Computed values

VZn7 in #225, Mo_V center, substitution level 1/4 / AM05 (remark: doubtful: it includes the strain energy of another functional's geometry) / substitution energy E_sub: -0.12 eV
L12 ScIr3 in #221, Nb_Sc center, substitution level 1/8 / SOGGA11 (remark: doubtful: it includes the strain energy of another functional's geometry) / substitution energy E_sub: -0.45 eV
Rb2NaAs in #194, Ge_As center, substitution level 1/8 / PET-OMat-S (machine-learned potential) / substitution energy E_sub: 1.78 eV
Au3In3BiSb2 in #156, Pt_Au center (next to 4 In and 4 Sb), substitution level 1/12 / r2SCAN (remark: doubtful) / substitution energy E_sub: -1.07 eV
Ni3Sn2 in #12, As_Sn center (6-fold site), substitution level 1/12 / PBEsol / substitution energy E_sub: 0.26 eV
Ge2S3Se in #8, Te_Se center, substitution level 1/6 / HSE06+D3(BJ) (remark: doubtful: it includes the strain energy of another functional's geometry) / substitution energy E_sub: 0.60 eV
Sc2Pt5Ge in Pbam, Hf substituting for Sc, 1 in 8 / r2SCAN / substitution energy E_sub: 0.71 eV
TlGaF6 in #148, Al_Ga center, substitution level 1/4 / HSE06 (remark: doubtful: it includes the strain energy of another functional's geometry) / substitution energy E_sub: -3.67 eV
BeCd4Te5 in #82, Tl_Cd center, substitution level 1/12 / HSE06 (remark: doubtful: it includes the strain energy of another functional's geometry) / substitution energy E_sub: 1.39 eV
β′-MoO3, Cd_Mo center (4-fold site), substitution level 1/8 / r2SCAN (remark: doubtful: it includes the strain energy of another functional's geometry) / substitution energy E_sub: 11.34 eV
WO3 in Pbcn, Mg substituting for W, 1 in 8 / PBEsol (remark: doubtful) / substitution energy E_sub: 8.30 eV
NbMo3Al2C2 in #156, Sn_Al center (next to 6 Al, 3 Mo and 3 Nb), substitution level 1/8 / PBEsol / substitution energy E_sub: 0.66 eV
Pb2ZrTiO6 in #160, Au_Pb center (site 2 of 2), substitution level 1/8 / HSE06 / substitution energy E_sub: 4.25 eV
ZnSnSb2 in #122, Cd_Zn center, substitution level 1/8 / SCAN (remark: doubtful: it includes the strain energy of another functional's geometry) / substitution energy E_sub: 0.12 eV
HgTe in P3221, As substituting for Hg, 1 in 12 / HSE06 (remark: doubtful: it includes the strain energy of another functional's geometry) / substitution energy E_sub: 1.69 eV
Hf2GeSb in #194, Ga_Ge center, substitution level 1/8 / PBEsol (remark: doubtful) / substitution energy E_sub: 0.93 eV
LN-type ZnSnO3, Ag_Sn center, substitution level 1/8 / LDA (remark: doubtful: it includes the strain energy of another functional's geometry) / substitution energy E_sub: 6.72 eV
YSc2N3 in #164, Al_Sc center, substitution level 1/8 / TPSS (remark: doubtful: it includes the strain energy of another functional's geometry) / substitution energy E_sub: 2.54 eV
ZrMo3S5Te3 in #156, Se_S center (site 4 of 5), substitution level 1/20 / r2SCAN+D3(BJ) / substitution energy E_sub: 0.65 eV
Ti2Mo2CN3 in P3m1, Nb substituting for Ti (next to 3 C and 3 N), 1 in 8 / r2SCAN (remark: doubtful: the cells may differ in a second way, such as a distortion that only some of them made, so their differences needn't come from the stated change) / substitution energy E_sub: 1.12 eV
Mg2Cd4S5Se in Cm, Al substituting for Cd (site 2 of 4), 1 in 12 / PBEsol / substitution energy E_sub: 0.25 eV
CsCl-type OsSi, Cu_Os center, substitution level 1/16 / vdW-DF2 (remark: doubtful: it includes the strain energy of another functional's geometry) / substitution energy E_sub: 1.75 eV
Hf3RhCu2Al3 in #157, Fe_Rh center, substitution level 1/6 / r2SCAN / substitution energy E_sub: 2.21 eV
W in #229, Zr_W center, substitution level 1/32 / r2SCAN (remark: doubtful) / substitution energy E_sub: 0.04 eV